A Zn dopant on a Cu site (7-fold site) in yttrium copper phosphide YCu3P2 (P-3m1, no. 164) (8.33% Zn-doped) was studied in PBEsol (remark: doubtful: the cells may differ in a second way, such as a distortion that only some of them made, so their differences needn't come from the stated change), where its electronic DOS in a window of about ±0.4 eV centered on the Fermi energy equals 0.204 states/eV per atom.

A Si dopant on a C site in Hf4GaGeC2 (P-6m2, no. 187) (1 in every 8 substituted) was studied in HSE06, where its substitution energy equals 3.2 eV.

Within PBEsol, the (001) surface plane of intermetallic Mn6FeCo5 (Immm, no. 71) (thickness t = 11.9 Å) is found to have a mean nearest-neighbor separation of 2.372 Å, an extent of the slab's atomic coordinates along the surface normal of 9.995 Å and a shortest interatomic distance of 2.300 Å.

Within PBEsol, a Sc dopant on a Nb site (next to 2 Al, 6 Mo and 6 Nb) in intermetallic Nb6Mo5Al (C2/m, no. 12) (1 in every 12 substituted) is found to have a substitution energy of 0.5 eV.